{"formula": "Hg1 Se1 Te2 Zn2", "sg": "#21", "xc": "hybrid DFT (HSE06)", "volume [Å³/atom]": 26}
{"formula": "Au2 In1 Sn1", "sg": "#164", "case": "2/2 superlattice", "xc": "hybrid DFT (HSE06)", "volume [Å³/atom]": 23}
{"formula": "ordered Mo0.5W0.5PtPd", "sg": "#25", "case": "1/1 superlattice", "xc": "DFT (r2SCAN)", "volume [Å³/atom]": 15}
{"formula": "CuPdAu2Ni2Sn4", "sg": "P3m1", "case": "2 + 2 superlattice", "xc": "PET-OMat-S (machine-learned potential)", "volume [Å³/atom]": 19}
{"formula": "Ag1 Pd2 Sn1", "sg": "#225", "xc": "vdW-DF3-opt2", "volume [Å³/atom]": 17}
{"formula": "ordered InBr0.5Cl0.5", "sg": "#59", "case": "2/2 superlattice", "xc": "DFT (PBEsol)", "volume [Å³/atom]": 33}
{"formula": "Cr4CoNiB4", "sg": "Pmmm", "case": "1 + 1 superlattice", "xc": "DFT (r2SCAN)", "volume [Å³/atom]": 9}
{"formula": "ordered AgInSe0.5S0.5Te", "sg": "#160", "case": "1/1 superlattice", "xc": "DFT (PBEsol)", "volume [Å³/atom]": 30}